## RhCo2Ag (space group #156), Ni incorporated on the Co sublattice (next to 9 Co and 3 Rh), on 1 of 18 sublattice sites
DFT-r2SCAN results
remark: doubtful: the cells may differ in a second way, such as a distortion that only some of them made, so their differences needn't come from the stated change
DOS within ~0.4 eV of EF: 0.742 states/eV per atom